Relaxed structures from a DFT study of Ni on W's site beside an adatom of H in free-standing monolayer 2H-WS2

They can include metastable forms and reference structures, such as a clean host or a free molecule. Learned potentials proposed many of the starting structures, and made any amorphous part.

A slab (HNiS72W35, charge +1), relaxed in rev-vdW-DF2:
109
Lattice="19.0394 0 0 -9.5197 16.4886 0 0 0 19" pbc="T T F"
S 3.193 1.843 7.276
S 6.368 1.836 7.305
S 9.531 1.831 7.334
S 0.01 1.913 7.279
S -1.598 4.595 7.308
S 1.599 4.643 7.277
S 4.774 4.597 7.305
S 7.942 4.585 7.326
S 11.107 4.577 7.34
S 14.27 4.565 7.345
S -3.181 7.327 7.327
S -0.002 7.347 7.317
S 6.351 7.339 7.334
S 9.517 7.33 7.34
S 12.687 7.324 7.334
S 3.182 7.35 7.322
S -4.765 10.07 7.327
S -1.584 10.078 7.326
S 1.594 10.088 7.338
S 11.089 10.075 7.345
S -6.339 12.807 7.308
S -3.158 12.813 7.317
S 0.014 12.825 7.338
S -7.858 15.541 7.279
S -4.699 15.552 7.276
S -1.563 15.569 7.322
S 12.69 1.821 7.363
S 15.849 1.79 7.383
S 4.764 10.089 7.357
S 7.922 10.079 7.362
S 3.188 12.833 7.377
S 6.352 12.841 7.419
S 9.475 12.831 7.383
S 1.6 15.57 7.357
S 4.777 15.569 7.419
S 8.109 15.674 7.756
Ni 0.485 0.281 8.724
W 1.591 2.821 8.833
W -6.281 16.456 8.833
W 6.36 0.003 8.883
W 9.519 0.002 8.915
W 7.936 2.75 8.898
W 11.101 2.75 8.925
W 14.267 2.746 8.943
W 4.769 2.754 8.866
W 17.404 2.788 8.897
W 0.006 5.507 8.881
W 3.182 5.506 8.883
W 6.349 5.498 8.898
W 9.519 5.496 8.912
W 12.689 5.498 8.916
W 15.863 5.498 8.906
W -1.591 8.246 8.899
W 1.587 8.248 8.902
W 4.761 8.243 8.915
W 7.932 8.239 8.924
W 11.106 8.24 8.915
W 14.275 8.242 8.906
W -3.174 10.988 8.899
W -0.003 10.991 8.911
W 3.169 10.989 8.935
W 9.512 10.982 8.943
W 12.693 10.989 8.905
W -4.747 13.741 8.881
W -1.583 13.739 8.901
W 1.582 13.738 8.935
W 11.117 13.678 8.897
W 12.674 0.003 8.957
W 15.808 0.007 9.047
W 6.339 10.975 8.956
W 4.747 13.733 8.989
W 7.91 13.687 9.046
S 0.012 1.776 10.32
S -7.976 15.611 10.319
S 3.161 1.825 10.406
S 6.337 1.835 10.459
S 9.505 1.835 10.49
S 12.669 1.846 10.521
S 15.863 1.883 10.539
S -1.571 4.601 10.477
S 1.592 4.591 10.457
S 4.758 4.571 10.459
S 7.928 4.577 10.479
S 11.101 4.586 10.494
S 14.275 4.598 10.496
S -3.173 7.33 10.481
S -0.002 7.328 10.47
S 3.169 7.32 10.477
S 6.342 7.314 10.49
S 9.522 7.32 10.494
S 12.695 7.329 10.49
S 7.934 10.049 10.521
S -4.758 10.075 10.481
S -1.594 10.072 10.48
S 1.572 10.065 10.493
S 4.743 10.05 10.513
S 11.12 10.064 10.496
S -6.321 12.828 10.476
S -3.175 12.823 10.47
S -0.017 12.818 10.493
S 3.14 12.805 10.531
S 9.563 12.795 10.539
S -4.748 15.572 10.457
S -1.596 15.573 10.477
S 1.555 15.571 10.513
S 6.304 12.761 10.575
S 4.684 15.567 10.575
S 7.854 15.526 10.713
H 7.058 15.068 11.724

A slab (HNiS72W35, net moment 1 μB), relaxed in rev-vdW-DF2:
109
Lattice="19.0394 0 0 -9.5197 16.4886 0 0 0 19" pbc="T T F"
S 3.185 1.838 7.292
S 6.363 1.831 7.32
S 9.529 1.829 7.347
S -0.002 1.918 7.291
S -1.601 4.597 7.318
S 1.594 4.644 7.289
S 4.768 4.594 7.319
S 7.938 4.583 7.339
S -3.179 7.331 7.339
S -0.002 7.349 7.33
S 6.349 7.337 7.348
S 12.688 7.326 7.347
S 3.181 7.351 7.336
S -4.762 10.071 7.341
S -1.581 10.081 7.339
S -6.34 12.805 7.323
S -3.158 12.814 7.333
S -7.863 15.528 7.296
S -4.702 15.547 7.292
S -1.564 15.568 7.337
S 12.689 1.82 7.375
S 15.837 1.796 7.393
S 11.105 4.576 7.351
S 14.271 4.57 7.357
S 9.516 7.33 7.352
S 1.597 10.091 7.351
S 4.767 10.094 7.369
S 7.922 10.079 7.378
S 11.093 10.074 7.361
S 0.017 12.827 7.351
S 3.197 12.838 7.391
S 9.475 12.815 7.396
S 6.367 12.853 7.43
S 1.605 15.57 7.369
S 4.795 15.575 7.429
S 8.145 15.694 7.762
Ni 0.504 0.294 8.727
W 1.581 2.823 8.844
W -6.285 16.447 8.847
W 9.522 -0.001 8.927
W 7.932 2.747 8.91
W 11.099 2.749 8.934
W 4.764 2.75 8.879
W 17.382 2.793 8.912
W -3.173 5.504 8.918
W 0.003 5.508 8.894
W 3.177 5.507 8.897
W 6.345 5.496 8.91
W 9.518 5.494 8.922
W 12.688 5.499 8.925
W -4.761 8.244 8.918
W -1.59 8.249 8.912
W 4.76 8.246 8.927
W 7.93 8.236 8.936
W 11.107 8.238 8.927
W 1.587 8.251 8.914
W -6.339 10.989 8.922
W -3.171 10.988 8.913
W 0.001 10.993 8.923
W 3.172 10.992 8.947
W -4.748 13.737 8.898
W -1.58 13.738 8.916
W 1.586 13.74 8.947
W 11.108 13.656 8.917
W -3.162 16.486 8.899
W 12.683 -0.002 8.966
W 14.263 2.751 8.954
W 6.34 10.984 8.968
W 9.514 10.975 8.958
W 4.76 13.741 8.999
W 15.822 0.028 9.054
W 7.936 13.686 9.057
S -0.001 1.765 10.321
S -7.997 15.608 10.321
S 3.152 1.821 10.415
S 6.333 1.833 10.471
S 9.504 1.834 10.5
S 12.668 1.845 10.529
S -1.574 4.604 10.493
S 1.585 4.589 10.47
S 4.753 4.568 10.471
S 7.925 4.575 10.489
S 11.1 4.585 10.503
S 14.275 4.603 10.505
S -3.171 7.334 10.493
S -0.002 7.33 10.481
S 3.168 7.322 10.488
S 6.339 7.313 10.501
S 9.521 7.318 10.504
S 12.696 7.329 10.5
S 7.93 10.047 10.532
S -4.753 10.074 10.495
S -1.589 10.074 10.492
S 1.576 10.068 10.505
S 4.745 10.055 10.524
S 11.124 10.059 10.509
S -6.32 12.823 10.497
S -3.172 12.822 10.484
S -0.011 12.819 10.505
S 3.15 12.811 10.539
S -4.753 15.568 10.473
S -1.594 15.572 10.49
S 1.563 15.571 10.523
S 15.85 1.892 10.555
S 6.318 12.774 10.586
S 9.563 12.778 10.56
S 4.702 15.574 10.584
S 7.888 15.547 10.706
H 7.084 15.084 11.711

A slab (HNiS72W35, charge -1), relaxed in rev-vdW-DF2:
109
Lattice="19.0394 0 0 -9.5197 16.4886 0 0 0 19" pbc="T T F"
S 3.18 1.836 7.301
S 6.36 1.828 7.334
S -0.014 1.916 7.303
S -1.603 4.602 7.329
S 1.59 4.647 7.301
S 4.763 4.594 7.334
S -0.002 7.351 7.349
S -6.336 12.799 7.33
S -3.155 12.811 7.349
S -7.867 15.518 7.303
S -4.7 15.542 7.301
S 9.527 1.828 7.364
S 12.687 1.821 7.393
S 15.823 1.803 7.405
S 7.936 4.582 7.356
S 11.105 4.576 7.371
S 14.271 4.577 7.377
S -3.177 7.334 7.358
S 6.346 7.337 7.364
S 9.516 7.33 7.371
S 12.69 7.327 7.367
S 3.179 7.353 7.352
S -4.757 10.07 7.358
S -1.578 10.081 7.356
S 1.598 10.093 7.366
S 4.768 10.096 7.382
S 7.921 10.076 7.393
S 11.099 10.071 7.378
S 0.02 12.826 7.366
S 3.202 12.841 7.405
S 9.473 12.801 7.406
S 6.375 12.86 7.435
S -1.562 15.565 7.352
S 1.608 15.569 7.382
S 4.805 15.579 7.435
S 8.183 15.717 7.772
Ni 0.516 0.298 8.717
W 4.758 2.747 8.889
W 7.929 2.744 8.925
W 1.578 2.825 8.851
W 17.362 2.8 8.925
W -3.166 5.51 8.937
W 0.001 5.508 8.909
W 3.171 5.509 8.911
W 6.341 5.495 8.925
W 9.516 5.494 8.94
W 12.688 5.5 8.945
W -4.757 8.246 8.938
W 4.759 8.249 8.941
W 11.107 8.238 8.945
W -1.589 8.252 8.93
W 1.587 8.254 8.93
W -6.331 10.992 8.937
W -3.168 10.987 8.93
W 0.004 10.995 8.939
W 11.106 13.636 8.925
W -4.749 13.735 8.91
W -1.577 13.736 8.93
W -6.285 16.442 8.852
W -3.164 16.48 8.911
W 0.003 16.486 8.941
W 11.096 2.748 8.951
W 14.26 2.755 8.97
W 7.928 8.235 8.951
W 3.174 10.994 8.96
W 6.337 10.993 8.979
W 9.516 10.972 8.97
W 1.588 13.741 8.959
W 4.772 13.747 9.008
W 3.169 16.48 8.978
W 15.822 0.044 9.063
W 7.949 13.68 9.063
S -0.012 1.742 10.314
S -8.017 15.608 10.314
S 3.146 1.817 10.42
S 6.327 1.829 10.482
S 9.501 1.831 10.514
S 12.666 1.841 10.541
S -1.573 4.603 10.513
S 1.581 4.583 10.484
S 4.747 4.565 10.482
S 7.921 4.573 10.503
S 11.098 4.584 10.52
S 14.276 4.607 10.522
S -3.168 7.337 10.513
S 0 7.33 10.496
S 3.167 7.323 10.503
S 6.336 7.313 10.514
S 9.519 7.319 10.52
S 12.697 7.33 10.518
S 7.927 10.049 10.542
S -4.75 10.077 10.513
S -1.585 10.077 10.51
S 1.58 10.072 10.52
S 4.748 10.061 10.536
S 11.128 10.06 10.523
S -6.32 12.826 10.513
S -3.172 12.824 10.497
S -0.007 12.821 10.52
S 3.16 12.817 10.547
S -4.76 15.566 10.484
S -1.594 15.57 10.503
S 1.567 15.57 10.536
S 15.842 1.897 10.57
S 6.327 12.783 10.598
S 9.564 12.771 10.57
S 4.714 15.577 10.597
S 7.914 15.562 10.7
H 7.104 15.094 11.699

A slab (HNiS72W35, charge -2, net moment 1 μB), relaxed in rev-vdW-DF2:
109
Lattice="19.0394 0 0 -9.5197 16.4886 0 0 0 19" pbc="T T F"
S 3.192 1.843 7.315
S 6.363 1.828 7.347
S -0.015 1.91 7.319
S -1.599 4.609 7.339
S 1.59 4.642 7.314
S 4.765 4.597 7.348
S -6.327 12.799 7.339
S -7.873 15.52 7.319
S -4.705 15.544 7.314
S 9.529 1.827 7.375
S 12.691 1.819 7.404
S 15.835 1.794 7.421
S 7.938 4.583 7.369
S 11.109 4.577 7.384
S 14.276 4.574 7.39
S -3.176 7.334 7.373
S 6.347 7.339 7.376
S 9.518 7.333 7.384
S 12.692 7.328 7.382
S -0.003 7.351 7.362
S 3.176 7.352 7.362
S -4.757 10.071 7.373
S -1.581 10.08 7.369
S 1.592 10.09 7.377
S 4.76 10.092 7.392
S 7.921 10.081 7.404
S 11.099 10.077 7.391
S -3.155 12.81 7.362
S 0.014 12.822 7.377
S 3.188 12.833 7.412
S 6.352 12.849 7.432
S 9.471 12.816 7.421
S -1.564 15.563 7.362
S 1.6 15.565 7.391
S 4.783 15.565 7.432
S 8.116 15.679 7.755
Ni 0.545 0.315 8.751
W 4.763 2.75 8.904
W 7.933 2.745 8.936
W 1.604 2.825 8.869
W 17.384 2.811 8.93
W 0 5.511 8.922
W 3.168 5.513 8.923
W 6.343 5.498 8.937
W -1.588 8.253 8.944
W 1.586 8.254 8.943
W -3.167 10.987 8.944
W 11.126 13.649 8.93
W -4.747 13.734 8.922
W -1.578 13.735 8.942
W -6.271 16.465 8.869
W -3.162 16.475 8.923
W 11.1 2.746 8.962
W 14.268 2.749 8.98
W -3.161 5.509 8.95
W 9.518 5.496 8.952
W 12.692 5.5 8.958
W -4.756 8.246 8.952
W 4.755 8.247 8.952
W 7.928 8.24 8.962
W 11.109 8.242 8.958
W -6.329 10.996 8.95
W 0 10.992 8.952
W 3.167 10.989 8.97
W 6.327 10.991 8.987
W 9.515 10.982 8.98
W 1.581 13.736 8.97
W 4.754 13.737 9.014
W 0 16.483 8.952
W 3.162 16.472 8.987
W 15.796 0.015 9.06
W 7.912 13.672 9.06
S -0.009 1.748 10.332
S -8.01 15.608 10.331
S 3.163 1.826 10.445
S 6.333 1.828 10.493
S 9.505 1.83 10.524
S 12.672 1.836 10.549
S -1.569 4.602 10.527
S 1.584 4.585 10.497
S 4.75 4.57 10.493
S 7.923 4.574 10.514
S 11.102 4.583 10.53
S 14.281 4.601 10.533
S -3.167 7.336 10.526
S 0.001 7.33 10.51
S 3.166 7.324 10.516
S 6.337 7.316 10.524
S 9.52 7.323 10.53
S 12.697 7.331 10.53
S -4.75 10.078 10.526
S -1.586 10.076 10.525
S 1.575 10.07 10.532
S 4.742 10.058 10.546
S 7.926 10.057 10.549
S 11.125 10.068 10.534
S -6.319 12.829 10.527
S -3.171 12.824 10.51
S -0.012 12.818 10.532
S -4.757 15.568 10.497
S -1.594 15.568 10.516
S 1.562 15.567 10.546
S 15.858 1.882 10.565
S 3.148 12.81 10.558
S 6.309 12.776 10.607
S 9.558 12.792 10.565
S 4.699 15.565 10.607
S 7.898 15.552 10.685
H 7.088 15.084 11.686
